First-principles data

| formula | symmetry | case | functional | volume [Å³/atom] |
|---|---|---|---|---|
| ordered Cd₀.₅Zn₀.₅S | P3m1, No. 156 | under biaxial strain of -1% in the (11-20) plane | PET-OMAD-S (machine-learned potential) | 21.7 |
| GaBNSb | P-6m2, No. 187 | - | PBE+D3 | 18.3 |
| TaWS₄ | P-6m2, No. 187 | - | rev-vdW-DF2 | 18.7 |
| CdHgZn2Se4 | P3m1 | +2% biaxial strain in the (0001) plane | PET-OMAD-S (machine-learned potential) | 26.0 |
| ordered Hf₀.₆₂₅Ti₀.₃₇₅N | C2/m, No. 12 | - | PBEsol | 10.6 |
| W₂MoSi₆ | C222, No. 21 | - | MACE-MPA-0 (machine-learned potential) | 13.4 |
| ordered In₀.₆Al₀.₄As | Cm, No. 8 | under biaxial strain of +1.5% in the (001) plane | SevenNet-0 (machine-learned potential) | 27.4 |
| MoSeTe | P-6m2, No. 187 | under biaxial strain of +0.5% in the (0001) plane | PBE+D3(BJ) | 21.9 |